We ran PBEsol on cubic AgI [Pm-3m] (remark: doubtful) and found that its DOS near E<sub>F</sub> (about ±0.2 eV) is 0.121 states/eV per atom.

We ran PBE on hexagonal Co<sub>6</sub>LiP<sub>4</sub> [P-6m2] and found that its lattice parameter along the a axis is 6.535 angstrom, its length of lattice vector c is 3.330 angstrom, its crystallographic density D<sub>x</sub> is 6.532 g/cc and its ⟨d<sub>NN</sub>⟩ is 2.259 angstrom.

When tetragonal Zr<sub>2</sub>LaNaO<sub>6</sub> [P4/mmm] (at 8 GPa) is calculated with PBE, the lattice parameter along the a axis is 4.041 angstrom, the length of lattice vector c is 8.269 angstrom, the crystallographic density D<sub>x</sub> is 5.416 g/cc, the ⟨d<sub>NN</sub>⟩ is 2.193 angstrom, the shortest La nearest-neighbour distance is 2.703 angstrom and the longest La bond length in the first coordination shell is 2.857 angstrom.

When orthorhombic Ag<sub>2</sub>Na<sub>4</sub>SbAs [Amm2] is calculated with PET-MAD-S 1.6 (machine-learned potential), the E<sub>f</sub> is -0.5 eV/atom.

We ran HSE06@PBE on AuNaTe4 [P2/c] and found that its calculated band gap is 0.9 eV.

We ran PBEsol on tetragonal SnPb<sub>3</sub>STe<sub>3</sub> [P4/mmm] (-0.5% biaxial strain in the (001) plane) and found that its lattice parameter along the a axis is 4.420 angstrom, its length of lattice vector c is 12.56 angstrom, its crystallographic density D<sub>x</sub> is 7.818 g/cc, its ⟨d<sub>NN</sub>⟩ is 3.050 angstrom, its shortest Pb nearest-neighbour distance is 2.949 angstrom and its longest Pb bond length in the first coordination shell is 3.332 angstrom.

When rhombohedral CaSrO<sub>2</sub> [R-3m] (at 6 GPa) is calculated with HSE06@PBE, the calculated direct gap E<sub>g</sub>,dir is 5.414 eV.

When hexagonal Pd<sub>2</sub>Si is calculated with PET-OMat-S (machine-learned potential) (remark: without LO-TO splitting), the maximum zone-center phonon frequency (no LO-TO splitting) is 341 1/cm.

We ran PBEsol on α-LiFeO2-type InLiO<sub>2</sub> (+2.4% biaxial strain in the (001) plane, other dimensions held) and found that its min. optical phonon freq. at Γ (imag. as negative) is 125.2 1/cm, its relative permittivity ε<sub>r</sub> (electronic contribution, averaged over directions) is 4.539, its n<sub>∞</sub> (orientational average) is 2.130 and its linear birefringence (e-ray index minus o-ray index) is -0.017.

We ran MS2 on CsCl-type FeCo and found that its DOS near E<sub>F</sub> (about ±0.2 eV) is 0.581 states/eV per atom, its average v<sub>F</sub> is 4.722 10⁵ m/s, its spin polarisation near the Fermi level is -52.15 % and its largest atomic spin magnetic moment is 2.866 μ_B. In the lab, FeCo (Pm-3m) shows an ordered moment of 2.9 μB (for Fe, ordered alloy, neutron diffraction and magnetometer).

We ran PBE on orthorhombic BiSbSeTe<sub>2</sub> [Imm2] (+0.75% uniaxial strain along [100]) and found that its volume per atom is 31 A^3/atom.

We ran PBE+U on monoclinic CoAuAsO<sub>4</sub> [P2<sub>1</sub>/c] and found that its E<sub>f</sub> is -1.3 eV/atom.

We ran r2SCAN on tetragonal CdSnS<sub>2</sub> [P4/mmm] (+2% uniaxial strain along [100]) and found that its calculated band gap is 0.0 eV.

We ran PBEsol on tetragonal rutile SnO<sub>2</sub> (+2% biaxial strain in the (001) plane, other dimensions held) and found that its strain energy is 10.68 meV per atom and its mean biaxial stress (tension positive) is 6.984 GPa.

When Mo4S4SeTe3 [Pm] (+1% biaxial strain in the (001) plane, other dimensions held) is calculated with r2SCAN+D3(BJ), the hole eff. mass (directional harmonic avg.) is 1.082 mₑ, the strain energy is 2.705 meV per atom and the mean biaxial stress (tension positive) is 2.123 GPa.

When cubic PbCoCr<sub>2</sub> [Fm-3m] is calculated with r2SCAN (remark: doubtful: it includes the strain energy of another functional's geometry), the E<sub>f</sub> is 0.4 eV/atom.